{"formula": "monoclinic F6 Mg1 V1", "sg": "C2/m, no. 12", "case": "ordering with C2/m symmetry, 100% of pairs unlike", "xc": "HISS", "calculated band gap [eV]": 4.69}
{"formula": "tetragonal Be1 Cu1 Se2", "sg": "I-42d, no. 122", "case": "uniaxial strain ε = +0.5% along [110]", "xc": "WC", "calculated band gap [eV]": 0.00}
{"formula": "Cs5AgAs2", "sg": "R-3m", "xc": "HSE06", "calculated band gap [eV]": 1.28}
{"formula": "CaTiP2O8", "sg": "C2/m", "case": "+2.4% biaxial strain in the (100) plane", "xc": "CAM-B3LYP", "calculated band gap [eV]": 7.22}
{"formula": "SrCuSn", "sg": "P63/mmc", "xc": "MS0", "calculated band gap [eV]": 0.00}
{"formula": "Ta5Nb", "sg": "P-3m1", "case": "+1.5% uniaxial strain along [0001]", "xc": "vdW-DF3-opt1", "calculated band gap [eV]": 0.00}
{"formula": "tetragonal Au1 Rh1 Ta1", "sg": "I4mm, no. 107", "xc": "vdW-DF2", "calculated band gap [eV]": 0.00}
{"formula": "tetragonal Al1 Cu3 Ni1", "sg": "I4mm, no. 107", "case": "external pressure of 2.5 GPa", "xc": "PBEsol", "calculated band gap [eV]": 0.00}
{"formula": "PbBi2Te2Se2", "sg": "P2/m", "case": "-1.5% uniaxial strain along [100]", "xc": "HSE06", "calculated band gap [eV]": 0.74}
{"formula": "orthorhombic Al2 Pd5 Zn1", "sg": "Cmmm, no. 65", "xc": "WC", "calculated band gap [eV]": 0.00}
{"formula": "trigonal ordered Ga₀.₈₇₅Al₀.₁₂₅Te₀.₂₅Se₀.₇₅", "sg": "P3m1, no. 156", "xc": "HSE06+D3", "calculated band gap [eV]": 1.63}
{"formula": "tetragonal Ru1 Ta6 Ti1", "sg": "I4/mmm, no. 139", "xc": "r²SCAN", "calculated band gap [eV]": 0.00}